Calculated properties

a-InGaZnO4 model prepared by cooling at 3 K/ps, O atom (bonded to 3 In and 1 Ga; 2.85 Å from the defect) at an O vacancy (charge 0; the missing O was bonded to 2 In, 1 Ga and 1 Zn; nearest metals Zn at 1.5 Å, In at 1.9 Å, Ga at 2.1 Å, In at 3.0 Å and Ga at 3.6 Å) / DFT (r2SCAN) (remark: such values missed their lab check; a learned potential made the glass; includes a lasting rearrangement of the glass) / ¹⁷O NMR quadrupolar coupling parameter C_Q 2.23 MHz / η_Q 0.38